Calculated properties

1. Cs2SrSnGeTe4 (Cm), same cell size and shape as Cs2SrSnGeSe4: GW (G0W0@r²SCAN) calculated direct gap Eg,dir 1.663 eV
2. La2PAs (R-3m): PBEsol average volume per atom 28 A^3/atom
3. Ta4AuC2Bi (P-6m2): PET-MAD-S 1.6 (machine-learned potential) E_f -0.3 eV/atom
4. Ni4V2Ge5 (Ibam), +2% axial strain along [100] at fixed cross-section: r²SCAN+rVV10 calculated VBM–CBM gap 0.0 eV
5. SeO2 (selenious anhydride) (Pmc2_1), at 1 gigapascals: B1WC calculated VBM–CBM gap 5.1 eV
6. TiVGe4 (F222), +2.4% biaxial strain in the (001) plane: PBEsol mean density of states in a window of roughly ±0.2 eV centred on EF 0.477 states/eV per atom, total energy per atom referenced to zero strain 12.20 meV atom⁻¹, average in-plane stress (tensile positive) 5.313 GPa
7. Ca2ZnWO6 (R3): HSE06 average volume per atom 12 A^3/atom
8. GaAlN2 (P3m1), P3m1-type order, 50% pairs of dissimilar atoms: LAK calculated VBM–CBM gap 3.8 eV
9. Cu7Ag (Fm-3m), same cell size and shape as Pd7Ag: HSE06 bulk modulus B0 39 GPa
10. YNi2TaO6 (R3), on the lattice of ScNi2TaO6: r²SCAN bulk modulus B0 209 GPa
11. Ag3Au3In2 (C2), +3% biaxial strain in (001), no Poisson relaxation: r²SCAN (remark: doubtful) mean density of states in a window of roughly ±0.4 eV centred on EF 0.327 states/eV per atom, total energy per atom referenced to zero strain 20.45 meV atom⁻¹
12. KScTe2 (P63/mmc): HSE06 lowest optical phonon frequency at Γ (imaginary shown as negative) 30.27 cm^-1
13. Bi6Se4S2Te3 (C2/m): PET-MAD-S 1.6+D3(BJ) (machine-learned potential) bulk modulus B0 34 GPa
14. ZnSc3AsTe4 (P1): PET-OMAD-S (machine-learned potential) lowest optical phonon frequency at Γ (imaginary shown as negative) 26.69 cm^-1
15. La2AsBr2 (P-3m1): vdW-DF-C09 mean density of states in a window of roughly ±0.2 eV centred on EF 0.351 states/eV per atom
16. Sc4TiSe3 (Cmmm): MVS (remark: not the ground state) mean density of states in a window of roughly ±0.2 eV centred on EF 0.643 states/eV per atom, spin polarization ratio near the Fermi energy 4.59 %, largest atomic spin magnetic moment 1.816 Bohr magnetons